Computed values

SrAg2VS4 (I222) by r²SCAN → net magnetization 0.13 Bohr magnetons per atom
C$_{16}$H$_{20}$CuN$_4$O$_6$ (#2) by r2SCAN+rVV10 → net magnetization 0.02 Bohr magnetons per atom
NASICON-type Fe$_2$Na$_3$O$_{12}$P$_3$ (#15) by r2SCAN+U → net magnetization 0.00 Bohr magnetons per atom
Ba$_5$LaTe$_6$ (#12) by r2SCAN+rVV10 → net magnetization 0.00 Bohr magnetons per atom
Ba$_4$O$_{12}$U$_3$Y (#12) by r2SCAN+U → net magnetization 0.25 Bohr magnetons per atom
AgCuO$_8$Pu$_2$ (#2) by r2SCAN+U → net magnetization 0.00 Bohr magnetons per atom
Cu$_3$Ni$_2$Pd$_4$ (#12) by r²SCAN → net magnetization 0.23 Bohr magnetons per atom
Ti5InGa3 (P63/mcm) by r²SCAN → net magnetization 0.00 Bohr magnetons per atom
SrAlTcO5 (C2/c) by r²SCAN → net magnetization 0.00 Bohr magnetons per atom
RhZn$_4$Zr (#216) by r²SCAN → net magnetization 0.17 Bohr magnetons per atom
BaIrNi$_2$ (#166) by r²SCAN → net magnetization 0.20 Bohr magnetons per atom
TiNiAu2 (Pmmn) by r²SCAN → net magnetization 0.00 Bohr magnetons per atom